Zn2Cd2S3Se (space group Pmm2); WC; ΔHf -0.68 eV atom⁻¹
La3RuSn, (010) film, about 7 Å thick (on the ordered crystal's own axes), with Lu for the outermost La; r2SCAN; WF 2.96 eV
Zn₈SeTe₇ (space group P3m1), neutral zinc-site vacancy (site 3 of 8), 48 atoms per supercell; r²SCAN+rVV10 (remark: doubtful: the moment doesn't fit the electron count, so bands are partly filled on this k-mesh); M_tot per cell 1.153 μ_B; largest local magnetic moment (spin contribution) 0.180 μ_B
RbCN₅O₂ (space group P1), silicon atom occupying a nitrogen lattice site (site 4 of 5), on 1 of 20 sublattice sites; HSE06; energy of substitution -2.70 eV
ZnCoSb (space group F4̄3m), neutral cobalt-site vacancy, 24-atom cell, chemical potentials of the pure elements; LDA (remark: doubtful: it includes the strain energy of another functional's geometry); formation enthalpy 0.27 eV
V₂MgO₄ (space group I4₁/amd), gold atom occupying a vanadium lattice site, on 1 of 8 sublattice sites; LDA (remark: doubtful: it includes the strain energy of another functional's geometry); energy of substitution 5.94 eV
USi₃ (space group Pm3̄m), zirconium atom occupying a uranium lattice site, on 1 of 8 sublattice sites; TM; energy of substitution 0.54 eV
Ni₃Rb₂S₄ (space group Fmmm), neutral sulfur-on-nickel antisite (site 2 of 2), 36 atoms per supercell; HSEsol; calculated maximum bandgap in the neighbourhood of the Fermi energy 2.199 eV; calculated gap between the highest occupied and lowest unoccupied levels 2.199 eV
BiNO₄ (space group Aem2); MACE-MPA-0+D3(BJ) (machine-learned potential); wavenumber of the lowest-lying optical phonon at the Brillouin zone centre (negative if imaginary) 54.47 cm^-1
(001)-oriented CuSrO₄ surface (space group P1̄), 6.1 Å thin film; HSE06 (remark: doubtful: the gap is so narrow that the bands may be crossed or inverted); calculated minimum direct energy gap 0.033 eV
Ni₅YB₂ (space group Immm), neutral yttrium-site vacancy, 32-atom cell, chemical potentials of the pure elements; r²SCAN+SOC; formation enthalpy 4.61 eV
PtIrSnO₆ (space group Cm); LDA (remark: doubtful); ΔHf -1.15 eV atom⁻¹